DFT results

We ran TM on Fe$_2$BaSb$_2$ (I4/mmm) (remark: not the ground state) and found that its density of states within about 0.2 eV of the Fermi level is 0.749 states/eV per atom, its spin polarisation near the Fermi level is -43.14 % and its largest spin moment on one atom is 2.574 μB.
When In3Al3P5As (Cm) (on the lattice of In3Al3P5Sb) is calculated with HSE, the mean distance to the nearest neighbour is 2.455 Å and the mean distance from the As site to its 4 nearest neighbours is 2.533 Å.
We ran PET-OMat-S (machine-learned potential) on WNbSiC$_3$ (P3m1) ((10-10) biaxial strain, ε = -0.8%) (remark: without LO-TO splitting) and found that its top optical phonon is 726 cm-1.
When Ni$_2$YCa (P4/mmm) is calculated with r²SCAN, the volume is 20 Å³/atom.
We ran HSE on V$_2$ZrC$_2$ (R-3m) and found that its volume is 12 Å³/atom.
When PbGe$_2$F$_6$ (C2/m) is calculated with GGA-PBEsol, the static permittivity is 18.
We ran WC on Ti$_2$Ge$_5$C$_7$ (R3m) ((0001) biaxial strain, ε$_∥$ = +2.4%, ε$_⊥$ = 0) and found that its computed band gap is 1.0 eV.
We ran GGA-PBEsol on GaLiNiCa (R3m) (using the SrNiLiGa cell parameters) and found that its density of states within about 0.2 eV of the Fermi level is 0.652 states/eV per atom.